First-principles data

1. K4Te3Se (Pm): PET-OMat-S (machine-learned potential) (remark: without LO-TO splitting) ω_max(Γ) 178 1/cm
2. Ga2CO (R-3m, rhombohedral): MACE-MPA-0 (machine-learned potential) (remark: without LO-TO splitting) ω_max(Γ) 518 1/cm